Computed values

beta-H2CdO2, (0001) biaxial strain, ε = -2.4%; DFT (LDA); energy relative to the unstrained structure 5.637 meV/atom; ⟨σ∥⟩ (tension positive) -4.280 GPa
trigonal ordered CdS0.5Te0.5 (P3m1), (0001)-plane biaxial strain: +1.5%, cell clamped out of plane; PET-OMAD-S (machine-learned potential); energy relative to the unstrained structure 4.201 meV/atom; ⟨σ∥⟩ (tension positive) 1.483 GPa
cubic perovskite TiBaO3, +0.75% shear deformation between [110] and [001]; PET-OMAD-S (machine-learned potential); energy relative to the unstrained structure 0.275 meV/atom; τ_shear 0.928 GPa
tetragonal InTe, +1.5% shear deformation between [100] and [001]; PET-OMAD-S (machine-learned potential); energy relative to the unstrained structure 0.330 meV/atom; τ_shear 0.227 GPa
cubic perovskite AlLaO3, uniaxial [110] strain of +3%; PET-OMAD-S (machine-learned potential); energy relative to the unstrained structure 9.832 meV/atom; axial stress under uniaxial loading (tensile positive) 8.758 GPa
MnFe2Co2Ni7 (Pmmm), -3% biaxial strain in the (001) plane; MEAM (force field); energy relative to the unstrained structure 18.47 meV/atom; ⟨σ∥⟩ (tension positive) -9.198 GPa
NiPt (R-3m), +1.5% shear strain between [0001] and [11-20]; PET-OMat-S (machine-learned potential); energy relative to the unstrained structure 0.787 meV/atom; τ_shear 1.246 GPa
tetragonal PbGaPt6 (P4/mmm), (100) biaxial strain, ε = +1%; PET-OMat-S (machine-learned potential); energy relative to the unstrained structure 1.254 meV/atom; ⟨σ∥⟩ (tension positive) 1.182 GPa
rhombohedral Hg2AsI (R3m), (0001) biaxial strain, ε = -1.6%; PET-MAD-S 1.6 (machine-learned potential); energy relative to the unstrained structure 4.614 meV/atom; ⟨σ∥⟩ (tension positive) -1.365 GPa
NiO, 2D sheet, uniaxial strain of +2.4% in the sheet plane, transverse to the shortest primitive vector; PET-OMat-S (machine-learned potential); energy relative to the unstrained structure 3.801 meV/atom; uniaxial membrane stress (negative in compression) 1.323 N/m
MgZnO2 (P-4m2), +1.5% shear strain between [100] and [001]; PET-OMAD-S (machine-learned potential); energy relative to the unstrained structure 0.548 meV/atom; τ_shear 0.983 GPa
tetragonal SnCu2MgTe4 (I-4), uniaxial [001] strain of -0.5%; MACE-MPA-0+D3(BJ) (machine-learned potential); energy relative to the unstrained structure 0.048 meV/atom; axial stress under uniaxial loading (tensile positive) -0.105 GPa
κ-Al2O3, (001) biaxial strain, ε = -2%; rigid-ion Morse (force field); energy relative to the unstrained structure 10.39 meV/atom; ⟨σ∥⟩ (tension positive) -9.842 GPa
orthorhombic ordered Si0.125Ge0.875 (Amm2), +1.2% shear deformation between [100] and [010]; PET-OMat-S (machine-learned potential); energy relative to the unstrained structure 0.386 meV/atom; τ_shear 0.411 GPa
Ti2IrNiSi2 (P21/m), +1.5% uniaxial strain along [001]; DFT (LDA) (remark: doubtful: it includes the strain energy of another functional's geometry); energy relative to the unstrained structure 7.461 meV/atom
24R-SiC (R3m), -3% biaxial strain in the (0001) plane; Tersoff (force field); energy relative to the unstrained structure 36.64 meV/atom; ⟨σ∥⟩ (tension positive) -19.89 GPa
WSSe, sheet, -1% biaxial strain in its plane; DFT-PBEsol; energy relative to the unstrained structure 3.344 meV/atom; mean in-plane 2D stress (positive = tensile) -1.756 N/m
orthorhombic PbIn2P2 (Cmcm), uniaxial [100] strain of -1.6%; PET-OMat-S (machine-learned potential); energy relative to the unstrained structure 1.809 meV/atom; axial stress under uniaxial loading (tensile positive) -1.391 GPa
rhombohedral ordered Si0.5Sn0.5 (R3m), (0001) biaxial strain, ε = -1%; PET-OMat-S (machine-learned potential); energy relative to the unstrained structure 1.790 meV/atom; ⟨σ∥⟩ (tension positive) -1.054 GPa
trigonal ordered In0.5Al0.5P (P3m1), (0001)-plane biaxial strain: +1%, cell clamped out of plane; DFT-PBE; energy relative to the unstrained structure 2.414 meV/atom; ⟨σ∥⟩ (tension positive) 1.618 GPa
trigonal ordered Cd0.5Zn0.5O (P3m1), (10-10)-plane biaxial strain: +1.5%, cell clamped out of plane; PBEsol+U; energy relative to the unstrained structure 5.104 meV/atom; ⟨σ∥⟩ (tension positive) 3.813 GPa
monoclinic Ge2Sb2Se2Te3 (Cm), (001)-plane biaxial strain: +4.5%, cell clamped out of plane; DFT-PBE; energy relative to the unstrained structure 25.25 meV/atom; ⟨σ∥⟩ (tension positive) 2.557 GPa
ferroelectric NbLiO3, under uniaxial strain of -3% in the [1-100] direction, other dimensions fixed; MACE-MPA-0+D3(BJ) (machine-learned potential); energy relative to the unstrained structure 6.128 meV/atom; axial stress under uniaxial loading (tensile positive) -6.259 GPa
2H beta-GaSe, (0001) biaxial strain, ε = -1.5%; PET-MAD-S 1.6+D3(BJ) (machine-learned potential); energy relative to the unstrained structure 4.359 meV/atom; ⟨σ∥⟩ (tension positive) -1.972 GPa